First-principles data

Q: What does DFT-PBEsol give for AlYTe<sub>3</sub> (space group P2<sub>1</sub>/m, no. 11)?
A: The shear modulus (Hill average) is 8.59 GPa, the Young's modulus (Hill average) is 22.72 GPa, the Poisson's ratio (Hill average) is 0.323, the longitudinal speed of sound in a polycrystal is 2.610 km/s and the transverse speed of sound in a polycrystal is 1.335 km/s.

Task: estimate the DFT (r2SCAN) result for C<sub>3</sub>Si<sub>5</sub> (space group R3m, no. 160).
Answer: density of states within about 0.2 eV of the Fermi level 0.142 states/eV per atom

Task: estimate the PBEsol on HSE06 bands+SOC result for B3NP2 (space group Imm2) (+1.5% uniaxial strain along [010]).
Answer: electron mobility at 300 K (mean over directions) 338.4 cm²/(V s), electron mobility at 300 K (along the stress) 627.9 cm²/(V s), electron mobility at 300 K (across the stress, on average) 193.7 cm²/(V s) and hole mobility at 300 K (along the stress) 238.7 cm²/(V s)

Task: estimate the r2SCAN+SOC result for Al<sub>2</sub>ZnSeTe<sub>3</sub> (space group P1, no. 1).
Answer: energy of formation -0.66 eV/atom

Q: What does r2SCAN+D3(BJ) give for HfMo<sub>3</sub>S<sub>7</sub>Te (space group P3m1, no. 156)?
A: The density is 5.766 g/cm³, the mean distance to the nearest neighbour is 2.466 Å, the lattice constant a is 3.301 Å, the lattice constant c is 24.97 Å and the mean distance from the Hf site to its 6 nearest neighbours is 2.497 Å.

Q: What does DFT (r2SCAN) give for Rb<sub>3</sub>CsTeSe (space group I2<sub>1</sub>2<sub>1</sub>2<sub>1</sub>, no. 24)?
A: The volume is 49.5 Å³/atom.

Task: estimate the hybrid DFT (HSE06) result for SrSc2Se4 (space group Fd-3m).
Answer: theoretical smallest direct gap 2.697 eV

Q: What does PET-OMat-S+D3(BJ) (machine-learned potential) give for Zn<sub>3</sub>Hg<sub>2</sub>CdS<sub>6</sub> (space group Pmm2, no. 25)?
A: The shear modulus (Hill average) is 22.11 GPa, the Young's modulus (Hill average) is 59.62 GPa, the Poisson's ratio (Hill average) is 0.348, the longitudinal speed of sound in a polycrystal is 4.126 km/s, the transverse speed of sound in a polycrystal is 1.991 km/s and the elastic Debye temperature is 236.4 K.

Task: estimate the DFT-PBEsol result for Be<sub>2</sub>STe (space group I-42d, no. 122) (+1.2% (001) biaxial strain) (remark: without LO-TO splitting).
Answer: top optical phonon 584 cm-1

Q: What does sX-LDA give for layered NbLiO<sub>2</sub>?
A: The theoretical smallest direct gap is 2.139 eV.

Experimentally, unstrained GaN (P63mc) has a band gap of 3.39 eV (bulk).
Q: What does DD-PBE0 give for GaN (space group R3m, no. 160) (-1.6% (0001) biaxial strain)?
A: The theoretical band gap is 3.36 eV.

Task: estimate the HISS result for Mo<sub>2</sub>Ti<sub>3</sub> (space group R-3m, no. 166) (-1% (0001) biaxial strain).
Answer: theoretical band gap 0.00 eV

Q: What does optB88-vdW give for InGeTe<sub>3</sub> (space group P-31m, no. 162)?
A: The theoretical band gap is 0.18 eV.

Task: estimate the GW (G₀W₀@PBE) result for Al<sub>2</sub>GaP<sub>3</sub> (space group P3m1, no. 156).
Answer: theoretical smallest direct gap 2.886 eV

Task: estimate the hybrid DFT (HSE06) result for In<sub>2</sub>CoSc<sub>3</sub> (space group P4/mmm, no. 123) (remark: without LO-TO splitting).
Answer: top optical phonon 263 cm-1

Task: estimate the DFT (LDA) result for Cu<sub>3</sub>AsSe<sub>4</sub> (space group P-43m, no. 215).
Answer: volume 20.7 Å³/atom

Q: What does DFT (r2SCAN) give for V<sub>2</sub>Ag<sub>2</sub>MgBaO<sub>8</sub> (space group P-3, no. 147) (uniaxial strain ε = +2.25% along [1-100])?
A: The lowest optical phonon at the zone centre (negative if imaginary) is 47.16 cm⁻¹.

Q: What does r2SCAN0+SOC give for AlGa<sub>4</sub>P<sub>3</sub>As<sub>2</sub> (space group Imm2, no. 44)?
A: The theoretical band gap is 2.79 eV.

Q: What does DFT (r2SCAN) give for NbTaN (space group P4/nmm, no. 129)?
A: The energy of formation is -0.82 eV/atom.

Task: estimate the MS0 result for Pt<sub>7</sub>Ir (space group Fm-3m, no. 225).
Answer: theoretical band gap 0.00 eV

Q: What does DFT-PBEsol give for PbMg<sub>2</sub>GeP<sub>4</sub> (space group I-4, no. 82) (lattice fixed to that of Mg<sub>2</sub>PbGeAs<sub>4</sub>)?
A: The lowest optical phonon at the zone centre (negative if imaginary) is 82.39 cm⁻¹.

Q: What does HSE06+D3(BJ) give for Mo<sub>2</sub>SeTe<sub>3</sub> (space group Pm, no. 6) (uniaxial strain ε = +1.5% along [100])?
A: The theoretical band gap is 0.00 eV.

Q: What does hybrid DFT (HSE06) give for Pb<sub>2</sub>Ge<sub>7</sub>Si<sub>3</sub> (space group P3m1, no. 156)?
A: The volume is 24.7 Å³/atom.

Q: What does hybrid DFT (HSE06) give for GaAl<sub>2</sub>B<sub>2</sub>P<sub>5</sub> (space group Cm, no. 8) (under uniaxial strain of +4.5% in the [010] direction, other dimensions fixed) (remark: without LO-TO splitting)?
A: The top optical phonon is 701 cm-1.